Task: estimate the GGA-PBEsol result for the (100) ThCr2Si2-type Co$_{2}$ScSi$_{2}$ surface (5.6 Å thick).
Answer: γ$_{surf}$ 2.56 J/m²

Q: What does DFT-LDA give for the (10-10) surface of MgZnSe2 [P63mc] (10.8 Å film) (remark: doubtful: it includes the strain energy of another functional's geometry)?
A: The γ$_{surf}$ is 0.64 J/m².

Q: What does PET-OMat-S (machine-learned potential) give for the (001) surface of MoFe2B4 [Immm] (12.6 Å film)?
A: The γ$_{surf}$ is 2.39 J/m².

Q: What does r²SCAN give for the (11$\bar{2}$0) trigonal B$_{4}$N$_{3}$P surface [P3m1, trigonal] (5.4 Å thick) (remark: doubtful: it includes the strain energy of another functional's geometry)?
A: The γ$_{surf}$ is -0.66 J/m².